Within rev-vdW-DF2, an ordered monolayer of the carboxylic acid C9H18O2 (R-COOH → RCOO* + H*, R = octyl, H* on a surface anion) on bare ZnO(10-10) in the wurtzite structure (2.98 molecules per nm², 1 per cell) is found to have a number of gauche bonds in the tails of 0 per cell, a mean number of bonds to the surface of 2 per molecule and a mean bond length from the molecule's O to the surface's Zn of 2.02 Å.
the reaction RuCp2(g) → Ru(s) + 5 C2H2(g) was studied in RPBE//rev-vdW-DF2 (remark: this method missed its lab check, putting depositions too far uphill), where its electronic reaction energy equals 9.71 eV, its reaction free energy with each gas at 1 bar (200 °C) equals 5.88 eV, its reaction free energy with each gas at 1 bar (300 °C) equals 5.17 eV and its reaction free energy with each gas at 1 bar (400 °C) equals 4.46 eV.
Within RPBE//r2SCAN+rVV10, the etch step F(g) → F (on the site's own Si), with the surface's Ge-Si (the named bond) parted (the first reaction of F• near the Si-Ge back bond of (*Ge)2(*SiF)SiF; Ge in place of two of the site's Si neighbours) on F-terminated Si(100)-(2×1), one F per dimer atom (1.18 nm² cell) (remark: r2SCAN+rVV10 missed its lab check on barriers; a barrierless path may exist; a lower path may exist; another bond may react more easily; its electronic state is in doubt; semilocal DFT tends to lower or remove radicals' barriers; the etchant has already bound at the start; the path was followed in a higher electronic state; the saddle covers only part of the step; the saddle may be that of another motion) is found to have a reverse barrier of 1.22 eV.
Within LAK on r2SCAN geometries, an O atom (bonded to 1 In and 2 Ga; 2.57 Å from the defect) at an O vacancy holding one H (charge +1; as H on metal; the missing O was bonded to 1 In and 2 Ga; nearest metals Ga at 1.7 Å, In at 2.7 Å, Ga at 2.9 Å, Ga at 3.0 Å and Zn at 3.1 Å) in In-Ga-Zn oxide (amorphous, 1:2:1 metal atomic ratio) (remark: such values missed their lab check; a learned potential made the glass) is found to have a quadrupole coupling C_Q of ¹⁷O of 5.23 MHz.
Within RPBE//rev-vdW-DF2, the reaction Ru(Me-amd)* → Ru* + Me-amd* on Al/Ru-terminated RuAl(110) (Me-amd: N,N'-dimethylacetamidinate) (remark: this method puts whole depositions too far uphill) is found to have a reaction energy (each species adsorbed separately) of 0.57 eV.
interstitial O near the interface of SiO2 on Si0.5Ge0.5(001) strained to Si (0.8 Å into the Si0.5Ge0.5 from interface 2, bonded to 2 Si at charge 0, bonded to 2 Si at charge -2) was studied in HSE06 (remark: one site in one model; one charge is only metastable; the defect moves or rebonds away from this site; not converged with the cell's size; its depth differs with its charge; this method missed its lab check; includes rebonding), where its mass-weighted displacement ΔQ between the charge states (0/-2) equals 14.4 amu^½ Å.
The band of the Si-O stretch of O bonded to Hf and Si (mixed with the bend of OH bonded to Si; 2 modes per cell) at the reacting site before the step O-H* + O-Hf(NEtMe)3* → (O)2Hf(NEtMe)2* + HNEtMe (earlier: Hf(NEtMe)4 binds at O-H and loses NEtMe as HNEtMe) on amorphous SiO2 with a surface OH density of 4.1 nm⁻² (1.5 nm² cell) was studied in PBEsol (remark: such values missed their lab check in r2SCAN+rVV10; one small patch, and a learned potential made the glass), where its harmonic wavenumber (intensity-weighted mean) equals 971 cm-1.
The C_O defect in rutile stannic oxide (P4_2/mnm) (net spin 1 μB at charge +5 and 0 μB at charge +4, in a metastable form at charge +5) was studied in DD-r2SCAN (remark: it has rearranged away from the named sites; one charge is never the lowest (negative U); the same atoms are lower as another defect; an unsure charge correction), where its transition level above valence band (+5/+4) equals 1.31 eV and its transition level below conduction band (+5/+4) equals 2.68 eV.
a Si dangling bond (backed by three Si) with added H near the interface of SiO2 on Si0.75Ge0.25(001) strained to Si (0.8 Å into the Si0.75Ge0.25 from interface 2) was studied in HSE06 (remark: one site in one model; a lower structure may be missing; this method missed its lab check), where its binding energy (positive if bound) relative to interstitial H 8.3 Å into the Si0.75Ge0.25 (Fermi level at the VBM of Si0.75Ge0.25) equals 2.20 eV, its binding energy (positive if bound) relative to interstitial H 8.3 Å into the Si0.75Ge0.25 (Fermi level at mid-gap of Si0.75Ge0.25) equals 2.65 eV and its binding energy (positive if bound) relative to interstitial H 8.3 Å into the Si0.75Ge0.25 (Fermi level at the CBM of Si0.75Ge0.25) equals 1.96 eV.
Within optB86b-vdW on r2SCAN geometries, manganese diffusion by exchange with a vacancy in IrSi (iridium monosilicide) (Pnma) (on Ir's site, paired with a vacancy of Ir, axes b < a < c) (remark: not checked against measurements) is found to have a solute-vacancy binding energy (positive if they attract) of 0.01 eV.
Within rev-vdW-DF2 with spin-orbit coupling, a bilayer of H-MoSeTe (Te-Mo-Se from the bottom) on H-MoSeTe (Se-Mo-Te from the bottom) in AbA BcB stacking (sites lettered from the bottom, anions in capitals) (remark: not checked against measurements) is found to have a splitting of the top two valence bands at K of 51 meV and a mean electrostatic potential at the upper layer's atoms minus the lower's of -30.0 mV.
Within LAK on r2SCAN geometries, an O atom (bonded to 3 Ga; 3.94 Å from the defect) at interstitial H (charge -1; as H on metal; nearest metals In at 1.9 Å, In at 2.0 Å, Ga at 2.7 Å, In at 3.1 Å and Zn at 3.2 Å) in In-Ga-Zn oxide (amorphous, 2:3:1 metal atomic ratio) (remark: such values missed their lab check; a learned potential made the glass; usually not the lowest form at this charge; includes a lasting rearrangement of the glass) is found to have a quadrupole coupling C_Q of ¹⁷O of 4.82 MHz.
Within HSE06, a Si vacancy near the interface of SiO2 on Si(001) (model 3) (7.6 Å into the Si from interface 1, at a site bonded to 4 Si) (remark: one site in one model) is found to have a net spin moment (charge state +1) of 1 μB, a shortest distance across the vacancy, Si-Si (charge state +1) of 2.91 Å and a largest Hirshfeld spin of one atom, on Si (charge state +1) of 0.45 μB.
Within one-shot HSE06 on r2SCAN+rVV10 orbitals and geometries, a free-standing (111) slab of polar orthorhombic (Pca21) Hf0.5Zr0.5O2 with 5 cation layers (polar axis c, Hf and Zr in alternate planes, with 4 × (O added as a peroxide) on each face per 45 Å² cell) (remark: this method missed its lab check; the k-mesh can miss a band edge) is found to have an ionisation energy (from the bulk band edge, polarization's positive face) of 8.25 eV and an ionisation energy (from the bulk band edge, polarization's negative face) of 9.38 eV.
Within harmonic transition-state theory on RPBE//rev-vdW-DF2, decomposition of adsorbed RhCl(CO)2 to adsorbed RhCl(CO) and adsorbed CO on Rh(211) with 5.6 preadsorbed Cl atoms per nm² (1.07 nm² cell) (remark: the layer rearranges into a higher form than its reference, and a lower one may exist; may be too fast, as any rise to the separated fragments isn't counted) is found to have a log10 of the forward rate constant in s⁻¹ (200 °C) of 6.5, a log10 of the forward rate constant in s⁻¹ (300 °C) of 7.6 and a log10 of the forward rate constant in s⁻¹ (400 °C) of 8.3.
Within r2SCAN+rVV10, a shorted ferroelectric capacitor with P4mm KNbO3(001) meeting the terminal Ru plane of RuAl(001) at both interfaces (16 cation planes thick, ending in NbO2 below and KO above, CsCl-type RuAl strained to fit the film, abrupt single-domain model, polarized away from the top interface, planes counted from the interface that the polarization points away from) (remark: not checked against measurements; the electrode is strained by up to 5.8%) is found to have a mean cation Bader charge in cation plane 1 of 0.78 e, a mean cation Bader charge in cation plane 2 of 2.82 e, a mean cation Bader charge in cation plane 3 of 0.83 e, a mean cation Bader charge in cation plane 4 of 2.85 e, a mean cation Bader charge in cation plane 5 of 0.83 e and a mean cation Bader charge in cation plane 6 of 2.86 e.
an intermediate of the gas-phase ligand exchange between WCl6 and Al(N(CH3)2)3 giving W(N(CH3)2)Cl5 and Al(N(CH3)2)2Cl (singlet, with both the old and the new bonds) was studied in ωB97X-D3(BJ), where its entropy at 298 K and 1 bar relative to the separated reactants equals -204.9 J/(mol K) and its total Hirshfeld charge on the first reactant's atoms equals 0.05 e.
The reaction PH3(g) → PH2* + H* (dissociative adsorption; PH2 goes to the N atom and H to the In atom) at two bonded surface atoms (bare In and bare N) on clean InN(10-10) (1.61 nm² cell) was studied in rev-vdW-DF2//r2SCAN+rVV10 (remark: not checked against measurements), where its adsorption energy before reaction (negative if bound) equals -1.17 eV and its reaction energy (from the separated reactants to the product) equals -1.96 eV.
Within r2SCAN + T-matrix, the F_O defect in corundum-type gallium(III) oxide (charge +1) (remark: not checked against measurements; the defect's scattering is probably a little low; a charged defect's resonance can depend on the cell's size) is found to have a lowest resonant phonon-scattering frequency (sharp or broad, from the scattering phase shifts) of 6.7 THz.
An O atom (bonded to 2 In and 2 Zn; 2.99 Å from the defect) at an O vacancy holding one H (charge +1; as H on metal; the missing O was bonded to 2 In and 2 Zn; nearest metals Zn at 1.9 Å, In at 2.1 Å, Zn at 2.6 Å, In at 3.0 Å and In at 3.6 Å) in amorphous indium zinc oxide with an atomic In:Zn ratio of 1:1 was studied in LAK on r2SCAN geometries (remark: such values missed their lab check; a learned potential made the glass), where its quadrupole coupling C_Q of ¹⁷O equals 1.89 MHz.
Within ωB97M-V without VV10//ωB97X-D3(BJ), gaseous Cr(CO)5(PF3) (name: pentacarbonyl(trifluorophosphine)chromium) (remark: not checked against measurements) is found to have a mean static electronic polarizability of 19.4 Å³.
A Ga atom (bonded to 5 O; 3.78 Å from the defect) at an O vacancy with one H 3.5 Å away (charge -1; as H on metal; the missing O was bonded to 2 Ga and 1 Zn; the metals nearest to the vacant site are Ga at 1.3 Å, Ga at 1.8 Å, Zn at 2.1 Å, Ga at 3.2 Å and Ga at 3.5 Å) in amorphous gallium zinc oxide with an atomic Ga:Zn ratio of 2:1 was studied in r²SCAN (remark: such values missed their lab check; a learned potential made the glass; metals trap two of the electrons), where its quadrupole coupling C_Q of ⁷¹Ga equals 16.2 MHz and its field-gradient asymmetry η equals 0.75.
Within HSE06, the Al_Hf-V_O complex in ferroelectric orthorhombic hafnia (charge 0, spin 1/2, on the O site with 4 Hf at a mean 2.18 Å, about C1 symmetry, nucleus: O with 3 Hf at 2.04 to 2.15 Å, 5.09 Å from the atom with the most spin) (remark: the electron may be partly the host's own) is found to have a principal ¹⁷O hyperfine value (smallest in size) of -8.10 MHz, a principal ¹⁷O hyperfine value (middle in size) of -8.14 MHz, a principal ¹⁷O hyperfine value (largest in size) of -13.3 MHz and a core-polarization part of the isotropic ¹⁷O hyperfine coupling of 1.15 MHz.
the short-circuited Ni/o-Hf0.5Zr0.5O2/Ni heterostructure (polar Pca2_1 phase, all layers (001)-oriented) (4 cation planes thick, ordered alloy, fcc Ni strained to fit the film, abrupt single-domain model, polarization counted from cubic fluorite, planes counted from the interface that the polarization points away from) was studied in r2SCAN+rVV10 (remark: not checked against measurements), where its out-of-plane polar cation-anion offset in cation plane 2 equals 0.33 Å and its out-of-plane polar cation-anion offset in cation plane 3 equals 0.36 Å.